Formula  Symmetry  Case  Functional  Cleavage energy [J/m²]
3R-moly disulfide  R3m  sheet, thickness of 2 layers  rev-vdW-DF2  0.4
Sb2SeTe2  R3m  sheet, 1 layer  LDA  0.4
magnesium indium selenide  R-3m  sheet, thickness of 2 layers  CHGNet 0.3.0+D3(BJ) (machine-learned potential)  0.4
BiSbBr₆  C2  sheet, 1L nanosheet  PBE+D3(BJ)  0.2
Sn₂PtS₄Se₂  C2/m  sheet, thickness of 2 layers  PBE+D3(BJ)  0.4
BaPbSn₂F₈  C2/m  sheet, thickness of 2 layers  rev-vdW-DF2  0.4
PbSnS2  Amm2  sheet, 1 layer  LDA  0.4
graphite (carbon)  P6₃/mmc  sheet, thickness of 3 layers  rVV10  0.5